Computed values

We ran PBE0-D3(BJ) on r2SCAN+rVV10 geometries on the reaction Si-O + HBr → Si-Br + H-O of one molecule with one Si-O bond in amorphous SiOC (9 at.% C, no H, modeled as Si₄₂C₁₀O₆₄) (typical-bond average, N = 3) (remark: barely checked against measurements; the glass is a bond-switching model; probably about 0.2 eV too low, to judge by coupled cluster on molecules; at some sites the attacked bond doesn't fully break) and found that its TS energy (relative to the isolated molecule and bare glass) is 1.76 eV and its Ea (from the molecule's lowest state next to the bond) is 2.25 eV.

When the reaction Si-O + H2 → Si-H + H-O of one molecule with one Si-O bond in Hf₂Si₂O₅N₂ with an amorphous structure (typical-bond average, N = 3) is calculated with rev-vdW-DF2 on r2SCAN+rVV10 geometries (remark: barely checked against measurements; a learned potential made the glass; probably about 0.2 eV too low, to judge by coupled cluster on molecules; the search is unsure in glasses with a metal; at some sites the attacked bond doesn't fully break; the search may have missed a lower form; at some sites a higher saddle may lie on the way), the TS energy (relative to the isolated molecule and bare glass) is 2.59 eV and the Ea (from the molecule's lowest state next to the bond) is 2.42 eV.

When the reaction Si-C + CH3OH → Si-OCH3 + H-C of one molecule with one Si-C bond in bridged organosilica glass (SiCOH) with 25% CH₂ and 75% O bridges (simulated as Si₃₂C₁₆O₄₈H₃₂) (1.86 Å bond selected for a low-energy activated complex, first shell of 3 O and 1 C for the attacked Si, 2 H and 2 Si for the leaving C, Si–C–neighbor angles 110°, 110°, 112°) is calculated with rev-vdW-DF2 on r2SCAN+rVV10 geometries (remark: barely checked against measurements; the glass is a bond-switching model; probably about 0.2 eV too low, to judge by coupled cluster on molecules), the TS energy (relative to the isolated molecule and bare glass) is 1.28 eV and the Ea (from the molecule's lowest state next to the bond) is 1.68 eV.

We ran PBE0-D3(BJ) on r2SCAN+rVV10 geometries on the reaction Si-O + H2 → Si-H + H-O of one molecule with one Si-O bond in amorphous SiOₓ with x = 1.5 (modelled as Si44O66) (at one 1.6 Å bond picked as typical, with the attacked Si bonded to 4 O, and the leaving O to 2 Si at an angle of 156° to the bond) (remark: barely checked against measurements; the glass is a bond-switching model; probably about 0.2 eV too low, to judge by coupled cluster on molecules; the attacked bond doesn't fully break; a higher saddle may lie on the way) and found that its TS energy (relative to the isolated molecule and bare glass) is 2.51 eV and its Ea (from the molecule's lowest state next to the bond) is 2.33 eV.

We ran rev-vdW-DF2 on r2SCAN+rVV10 geometries on the reaction Ge-Ge + H2 → Ge-H + H-Ge of one molecule with one Ge-Ge bond in amorphous GeSe (at one 2.65 Å bond picked for a low transition state, with the attacked Ge bonded to 2 Se and 2 Ge, and the leaving Ge to 2 Se and 2 Ge at angles of 92°, 114° and 116° to the bond) (remark: barely checked against measurements; a learned potential made the glass; probably about 0.2 eV too low, to judge by coupled cluster on molecules) and found that its TS energy (relative to the isolated molecule and bare glass) is 1.15 eV and its Ea (from the molecule's lowest state next to the bond) is 0.90 eV.

We ran PBE0-D3(BJ) on r2SCAN+rVV10 geometries on the reaction Al-O + H2 → Al-H + H-O of one molecule with one Al-O bond in Al₂SiO₅ with an amorphous structure (attack on Al bonded to 4 O, cleaving one typical 1.76 Å bond to O that links 3 Al, at 114° and 128° to that bond) (remark: barely checked against measurements; a learned potential made the glass; probably about 0.2 eV too low, to judge by coupled cluster on molecules; the search is unsure in glasses with a metal; the attacked bond doesn't fully break; a higher saddle may lie on the way) and found that its TS energy (relative to the isolated molecule and bare glass) is 2.43 eV and its Ea (from the molecule's lowest state next to the bond) is 2.48 eV.

We ran r2SCAN+rVV10 on the etch step I(g) → I (on the site's own Ge), with none of the surface's bonds parted (the first reaction of I• near the Ge-Ge back bond of (*Ge)3GeI) on Ge(111) with one H on each top Ge atom (surface area of 1.25 nm² per cell) (remark: this method missed its lab check on barriers; a barrierless path may exist; a lower path may exist; another bond may react more easily; its electronic state is in doubt; semilocal DFT tends to lower or remove radicals' barriers; the saddle may be that of another motion; without the halogen atom's spin-orbit coupling) and found that its energy of the transition state relative to the isolated reactants is -0.14 eV.

When the reaction Sn-O + H2O → Sn-OH + H-O of one molecule with one Sn-O bond in SnO₂ with an amorphous structure (attack on Sn bonded to 6 O, cleaving one typical 2.05 Å bond to O that links 3 Sn, at 102° and 130° to that bond) is calculated with PBE0-D3(BJ) on r2SCAN+rVV10 geometries (remark: barely checked against measurements; a learned potential made the glass; other bonds change too; probably about 0.2 eV too low, to judge by coupled cluster on molecules; the search is unsure in glasses with a metal; the attacked bond doesn't fully break; includes a lasting rearrangement of the glass), the TS energy (relative to the isolated molecule and bare glass) is 1.26 eV.

We ran RPBE//r2SCAN+rVV10 on the etch step (*N)2(*NH)SiF + HF(g) → (*N)(*NH)SiF2 + *NH (HF breaking the Si-N back bond (to *N)) on amorphous Si₃N₄ substrate covered with NH₂ at 4.3 per nm² and NH at 4.3 per nm² (site: Si, initial bonds: F 1.61 Å, N 1.70 Å, N 1.78 Å, N 1.82 Å, bond broken: 1.78 Å, cell area: 1.16 nm²) (remark: r2SCAN+rVV10 missed its lab check on barriers; a higher saddle may lie on the way; its edge-sharing tetrahedra may be unusually reactive; one patch of a glass that a learned potential made; one site of one small amorphous model; the surface is metastable, as it has a lower form) and found that its E(TS) − E(separated reactants) is 1.09 eV and its activation energy of the reverse reaction is 1.79 eV.